| Compound | Functional | Remark | Defect segregation energy with respect to bulk TaN (negative = bound) [eV] |
|---|---|---|---|
| diffusion of the interstitial Al along the (11-22) twin boundary in WC-type TaN | RPBE | not checked against measurements; some host atoms leave their sites in the lowest form | -8.97 |